At the SevenNet-l3i5 (machine-learned potential) level, Na substituting for Sr in SrZrPI in R3m (1 in 7) shows a substitution energy of 0.7 eV. According to HSEsol, the (100) facet of zirconium titanium germanide (ZrTi₃Ge₂) in I4mm, no. 107 (thickness t = 3.7 Å) has a work function of 3.7 eV. According to r2SCAN+D3(BJ)-ATM, an Al dopant on a B site (site 2 of 3) in hP12-WB₂ in P6₃/mmc, no. 194 (1 of 32 replaced) has a density of states within about 0.4 eV of the Fermi level of 0.262 states/eV per atom. According to HSE06, Pb₂MgGeSe₂S₂ in C2, no. 5 has a calculated band gap of 0.7 eV. At the r2SCAN+rVV10 level, the Nb-V-Al compound Nb₂V₃Al in P6₃/mmc, no. 194 shows a formation energy of -0.2 eV per atom. At the HSE06+D3(BJ) level, h-W₂N₃ shows a density of states within about 0.4 eV of the Fermi level of 0.263 states/eV per atom. At the HSE06 level, the Pt-Ni-Cu compound PtNiCu₃ in C2, no. 5 shows a density of states within about 0.4 eV of the Fermi level of 0.399 states/eV per atom. According to PBEsol+DMFT, the Sr-Rh-Ga compound SrRh₂Ga₂ in I4/mmm, no. 139 has a calculated band gap of 0.0 eV. At the LDA level, the La-Ag-Al compound La₂AgAl₇ in P4mm, no. 99 shows a density of states within about 0.4 eV of the Fermi level of 0.404 states/eV per atom. At the HISS level, the (010) facet of YSeO₃F in P2₁/m, no. 11 (thickness t = 14.0 Å) shows a calculated smallest direct gap of 6.183 eV. At the LDA (VWN) level, the (112̄0) facet of platinum zinc germanide (Pt₂ZnGe₂) in P3̄m1, no. 164 (thickness t = 8.6 Å) shows a density of states within about 0.2 eV of the Fermi level of 0.312 states/eV per atom. According to SevenNet-l3i5 (machine-learned potential), rubidium gold oxide (Rb₄Au₂O) in C2/m, no. 12 has a formation energy of -0.6 eV per atom. At the HSE12+SOC level, MgZrSb in P4/nmm shows a density of states within about 0.2 eV of the Fermi level of 0.193 states/eV per atom. At the vdW-DF3-opt2 level, Cs₃RbBa₄As₂Sb₂ in I4mm, no. 107 (remark: doubtful: it includes the strain energy of another functional's geometry) shows a formation energy of -0.8 eV per atom. According to OFR2, the (100) facet of strontium rhodium palladium phosphide (SrRhPdP₂) in I4̄m2, no. 119 (thickness t = 8.3 Å) has a density of states within about 0.2 eV of the Fermi level of 0.488 states/eV per atom. According to MS-PBEl, a neutral C interstitial in Gd-Fe compound GdFe₂ in Fd3̄m, no. 227 (periodic cell with 24 atoms) has a density of states within about 0.4 eV of the Fermi level of 0.901 states/eV per atom, a spin polarisation near the Fermi level of -33.36 %, a net spin moment of the cell of 82.8 μB and a largest spin moment on one atom of 6.711 μB. At the r2SCAN level, a C dopant on an O site (3-fold site) in magnesium rhodium bismuth oxide (MgRh₂BiO₆) in R3, no. 146 (1 of 24 replaced) (remark: doubtful: the result may have an error that comes from the set-up or the analysis) shows a mean distance from the doped site to its 3 nearest neighbours of 2.070 Å. At the r2SCAN level, the (110) facet of calcium vanadium oxide (CaV₃O₈) in C2/m, no. 12 (thickness t = 9.3 Å) shows a largest spin moment on one atom of 0.625 μB. At the HSE12 level, a neutral Ga antisite on the Zr site (site 1 of 2) in zirconium gold gallium nitride (Zr₄AuGaN₂) in P6̄m2, no. 187 (periodic cell with 32 atoms) shows a density of states within about 0.4 eV of the Fermi level of 0.304 states/eV per atom. According to PBEsol, Nb₈As₃P₅ in Pmm2, no. 25 has a density of states within about 0.4 eV of the Fermi level of 0.279 states/eV per atom, a shear modulus (Hill average) of 108.4 GPa, a Young's modulus (Hill average) of 273.9 GPa and a Poisson's ratio (Hill average) of 0.263. At the HSE12s+SOC level, the (110) facet of Nb-V-W compound Nb₂VW in Fm3̄m, no. 225 (thickness t = 9.0 Å) shows a calculated band gap of 0.0 eV. At the HSE06 level, a neutral Rh vacancy in Ir-Rh compound Ir₃Rh₂ in I4/mmm, no. 139 (periodic cell with 25 atoms) shows a density of states within about 0.4 eV of the Fermi level of 0.812 states/eV per atom. According to r2SCAN, Ca3Ni7Ge2 in R-3m has a volume of 15 Å³ per atom. At the LDA level, Li₂TeI₆ in R3̄, no. 148 shows a calculated band gap of 2.0 eV. According to N12, SrCaGe₂N₂ in P2₁/m, no. 11 has a volume of 17 Å³ per atom. According to HISS, the (001) facet of yttrium iron fluoride (YFeF₆) in Fm3̄m, no. 225 (thickness t = 8.2 Å) has an ionization potential of 11.1 eV. According to r2SCAN, the (101) surface of Mg2Zr2Zn in I4/mmm (9.3 Å film) has a mean distance to the nearest neighbour of 2.907 Å, a distance between the film's outermost nuclei of 8.165 Å and a shortest distance between two atoms of 2.791 Å. At the r2SCAN level, titanium nickel silicide (TiNiSi) in P6̄2m, no. 189 (remark: doubtful: the average over energy may be far from the value at the Fermi level itself, and can even change the other way) shows a density of states within about 0.4 eV of the Fermi level of 0.591 states/eV per atom. According to PBEsol+U, Br substituting for Cl in a sheet of CoO8Cl2 (1 in 6) has a net spin moment of the cell of 9 μB and a largest spin moment on one atom of 2.759 μB. According to PET-OMAD-S (machine-learned potential), the (010) surface of In3Al2N2P3 in Imm2 (7.7 Å film) has a surface energy of 0.9 J/m². According to HSE06, Au2CuAg5 in I4/mmm has a density of states within about 0.4 eV of the Fermi level of 0.240 states/eV per atom and an energy of mixing from AuCu3 and AuAg3 in the Pm-3m structure of 30.68 meV/atom. At the r2SCAN level, the (001) surface of ZrCrB in P4/nmm (6.7 Å film) shows a surface energy of 1.8 J/m².